Calculated properties

substitutional Nb on the Li site at the 180° (11-20) domain wall of LiNbO3 (R3c), the Y wall, charge +4, defect at (0.25, 0.25, 0.25) of the non-polar parent's rhombohedral cell, one defect per 82 Å² of wall
functional: r2SCAN on r2SCAN+rVV10 geometries
remark: not checked against measurements; uncorrected for its images' field, which can attract the wall
energy barrier for the domain wall to step through the defect in the easier direction: 1.233 eV
ΔE‡ of the domain-wall step through the defect, harder direction: 1.242 eV
overall barrier to wall passage through the defect, lower-barrier direction: 1.276 eV
largest overall uphill energy for the domain wall to get past the defect, harder of the two directions: 1.356 eV

Nb in place of Ti at the 180° domain wall on (100) in tetragonal BaTiO3, with a and b clamped to SrTiO3, charge +1, defect at (0.5, 0.5, 0.5) of the non-polar parent's cell, one defect per 65 Å² of wall, wall moving held flat
functional: r2SCAN on r2SCAN+rVV10 geometries
remark: not checked against measurements; uncorrected for its images' field, which can attract the wall
energy barrier for the domain wall to step through the defect in the easier direction: 0.232 eV
ΔE‡ of the domain-wall step through the defect, harder direction: 0.232 eV
overall barrier to wall passage through the defect, lower-barrier direction: 0.315 eV
largest overall uphill energy for the domain wall to get past the defect, harder of the two directions: 0.315 eV

La_Al at the 180° domain wall parallel to (21-30) in hexagonal wurtzite AlN, an IDB* with a kink every 2½ cells, whose step moves those kinks, charge 0, one defect per 82 Å² of wall
functional: LDA on r2SCAN+rVV10 geometries
remark: not checked against measurements
energy barrier for the domain wall to step through the defect in the easier direction: 0.684 eV
ΔE‡ of the domain-wall step through the defect, harder direction: 0.751 eV
overall barrier to wall passage through the defect, lower-barrier direction: 1.149 eV
largest overall uphill energy for the domain wall to get past the defect, harder of the two directions: 1.178 eV
domain-wall motion barrier without the defect, for the same wall area: 0.976 eV

Mn in place of Ti at the 180° domain wall on (100) in tetragonal PbTiO3, with a and b clamped to SrTiO3, charge 0, defect at (0.5, 0.5, 0.5) of the non-polar parent's cell, one defect per 65 Å² of wall, wall moving held flat
functional: LDA on r2SCAN+rVV10 geometries
remark: not checked against measurements; may not be converged with the cell's length
energy barrier for the domain wall to step through the defect in the easier direction: 0.411 eV
ΔE‡ of the domain-wall step through the defect, harder direction: 0.411 eV
overall barrier to wall passage through the defect, lower-barrier direction: 0.471 eV
largest overall uphill energy for the domain wall to get past the defect, harder of the two directions: 0.473 eV
domain-wall motion barrier without the defect, for the same wall area: 0.360 eV

Ti_Ga at the 180° domain wall parallel to (10-10) in hexagonal wurtzite GaN, the zigzag inversion boundary IDB*, charge +1, one defect per 99 Å² of wall, wall moving held flat
functional: LDA on r2SCAN+rVV10 geometries
remark: not checked against measurements; uncorrected for its images' field, which can attract the wall
energy barrier for the domain wall to step through the defect in the easier direction: 3.038 eV
ΔE‡ of the domain-wall step through the defect, harder direction: 3.063 eV
overall barrier to wall passage through the defect, lower-barrier direction: 3.600 eV
largest overall uphill energy for the domain wall to get past the defect, harder of the two directions: 3.611 eV

Ca in place of Al at the 180° domain wall on (10-10) in wurtzite AlN, the zigzag inversion boundary IDB*, charge -1, one defect per 93 Å² of wall, wall moving held flat
functional: r2SCAN on r2SCAN+rVV10 geometries
remark: not checked against measurements; uncorrected for its images' field, which can attract the wall
energy barrier for the domain wall to step through the defect in the easier direction: 3.221 eV
ΔE‡ of the domain-wall step through the defect, harder direction: 3.528 eV
overall barrier to wall passage through the defect, lower-barrier direction: 3.414 eV
largest overall uphill energy for the domain wall to get past the defect, harder of the two directions: 3.528 eV

V_O at the 180° (010) domain wall in orthorhombic Pca2_1 Hf0.5Zr0.5O2, with the tetragonal pattern reversed and the polar layers in register, which is locally Pbca, cations ordered in planes that alternate along c, charge +2, defect at (0.25, 0.25, 0.25) of the non-polar parent's cell, 4-fold O site, one defect per 53 Å² of wall, wall moving with oxygen crossing the cation plane
functional: PBEsol on r2SCAN+rVV10 geometries
remark: not checked against measurements; uncorrected for its images' field, which can attract the wall
energy barrier for the domain wall to step through the defect in the easier direction: 1.137 eV
ΔE‡ of the domain-wall step through the defect, harder direction: 1.179 eV
overall barrier to wall passage through the defect, lower-barrier direction: 1.176 eV
largest overall uphill energy for the domain wall to get past the defect, harder of the two directions: 1.241 eV

tungsten substituting for titanium at the 180-degree domain wall on (100) in tetragonal PbTiO3, with a and b clamped to SrTiO3, charge +2, defect at (0.5, 0.5, 0.5) of the non-polar parent's cell, one defect per 65 Å² of wall, wall moving held flat
functional: r2SCAN on r2SCAN+rVV10 geometries
remark: not checked against measurements; uncorrected for its images' field, which can attract the wall
energy barrier for the domain wall to step through the defect in the easier direction: 0.401 eV
ΔE‡ of the domain-wall step through the defect, harder direction: 0.402 eV
overall barrier to wall passage through the defect, lower-barrier direction: 0.403 eV
largest overall uphill energy for the domain wall to get past the defect, harder of the two directions: 0.404 eV

C_N at the 180° domain wall parallel to (10-10) in hexagonal wurtzite AlN, the zigzag inversion boundary IDB*, at -2% biaxial strain across the polar axis, charge -1, one defect per 92 Å² of wall, wall moving held flat
functional: LDA on r2SCAN+rVV10 geometries
remark: not checked against measurements; uncorrected for its images' field, which can attract the wall
energy barrier for the domain wall to step through the defect in the easier direction: 3.472 eV
ΔE‡ of the domain-wall step through the defect, harder direction: 3.627 eV
overall barrier to wall passage through the defect, lower-barrier direction: 3.770 eV
largest overall uphill energy for the domain wall to get past the defect, harder of the two directions: 3.790 eV

V_O at the 180° (100) domain wall in orthorhombic Pca2_1 HfO2, with the tetragonal pattern kept and the polar layers in register, charge +2, defect at (0.25, 0.25, 0.25) of the non-polar parent's cell, 4-fold O site, one defect per 51 Å² of wall, wall moving with oxygen staying in its cation tetrahedron
functional: LDA on r2SCAN+rVV10 geometries
remark: not checked against measurements; the fixed cell favours places midway through a step; depends on the cell's width; uncorrected for its images' field, which can attract the wall
energy barrier for the domain wall to step through the defect in the easier direction: 0.007 eV
ΔE‡ of the domain-wall step through the defect, harder direction: 0.183 eV
overall barrier to wall passage through the defect, lower-barrier direction: 0.609 eV
largest overall uphill energy for the domain wall to get past the defect, harder of the two directions: 0.618 eV

Zr_Al at the 180° domain wall parallel to (21-30) in hexagonal wurtzite AlN, an IDB* with a kink every 2½ cells, whose step moves those kinks, charge +1, one defect per 82 Å² of wall
functional: r2SCAN on r2SCAN+rVV10 geometries
remark: not checked against measurements; uncorrected for its images' field, which can attract the wall
energy barrier for the domain wall to step through the defect in the easier direction: 0.712 eV
ΔE‡ of the domain-wall step through the defect, harder direction: 0.724 eV
overall barrier to wall passage through the defect, lower-barrier direction: 1.107 eV
largest overall uphill energy for the domain wall to get past the defect, harder of the two directions: 1.109 eV

Ti in place of Al at the 180° domain wall on (11-20) in wurtzite AlN, the armchair inversion boundary, charge +1, one defect per 107 Å² of wall, wall moving held flat
functional: r2SCAN on r2SCAN+rVV10 geometries
remark: not checked against measurements; uncorrected for its images' field, which can attract the wall
energy barrier for the domain wall to step through the defect in the easier direction: 1.809 eV
ΔE‡ of the domain-wall step through the defect, harder direction: 1.809 eV
overall barrier to wall passage through the defect, lower-barrier direction: 2.128 eV
largest overall uphill energy for the domain wall to get past the defect, harder of the two directions: 2.129 eV

N substituting for O at the 180° domain wall on (110) in ferroelectric orthorhombic (Pca2_1) Hf0.5Zr0.5O2, with the tetragonal pattern reversed and the polar layers in register, cations ordered in planes that alternate along c, charge -1, defect at (0.25, 0.25, 0.25) of the non-polar parent's cell, 4-fold O site, one defect per 74 Å² of wall, wall moving with oxygen crossing the cation plane
functional: r2SCAN+rVV10
remark: not checked against measurements; depends on the cell's width; uncorrected for its images' field, which can attract the wall
energy barrier for the domain wall to step through the defect in the easier direction: 0.113 eV
ΔE‡ of the domain-wall step through the defect, harder direction: 0.319 eV
overall barrier to wall passage through the defect, lower-barrier direction: 0.400 eV
largest overall uphill energy for the domain wall to get past the defect, harder of the two directions: 0.420 eV

F substituting for O at the 180° domain wall on (010) in ferroelectric orthorhombic (Pca2_1) HfO2, with the tetragonal pattern reversed and the polar layers in register, which is locally Pbca, charge +1, defect at (0.25, 0.75, 0.25) of the non-polar parent's cell, 3-fold O site, one defect per 53 Å² of wall, wall moving with oxygen crossing the cation plane
functional: r2SCAN+rVV10
remark: not checked against measurements; uncorrected for its images' field, which can attract the wall
energy barrier for the domain wall to step through the defect in the easier direction: 0.860 eV
ΔE‡ of the domain-wall step through the defect, harder direction: 0.923 eV
overall barrier to wall passage through the defect, lower-barrier direction: 0.943 eV
largest overall uphill energy for the domain wall to get past the defect, harder of the two directions: 0.944 eV

O_N at the 180° domain wall parallel to (10-10) in hexagonal wurtzite AlN, the zigzag inversion boundary IDB*, at +2% biaxial strain across the polar axis, charge +1, one defect per 93 Å² of wall, wall moving held flat
functional: LDA on r2SCAN+rVV10 geometries
remark: not checked against measurements; uncorrected for its images' field, which can attract the wall
energy barrier for the domain wall to step through the defect in the easier direction: 2.201 eV
ΔE‡ of the domain-wall step through the defect, harder direction: 2.370 eV
overall barrier to wall passage through the defect, lower-barrier direction: 2.484 eV
largest overall uphill energy for the domain wall to get past the defect, harder of the two directions: 2.490 eV

a vacancy of Al at the 180° domain wall on (10-10) in wurtzite AlN, the zigzag inversion boundary IDB*, charge -3, one defect per 185 Å² of wall, wall moving held flat
functional: r2SCAN on r2SCAN+rVV10 geometries
remark: not checked against measurements; uncorrected for its images' field, which can attract the wall
energy barrier for the domain wall to step through the defect in the easier direction: 4.085 eV
ΔE‡ of the domain-wall step through the defect, harder direction: 5.124 eV
overall barrier to wall passage through the defect, lower-barrier direction: 6.711 eV
largest overall uphill energy for the domain wall to get past the defect, harder of the two directions: 6.718 eV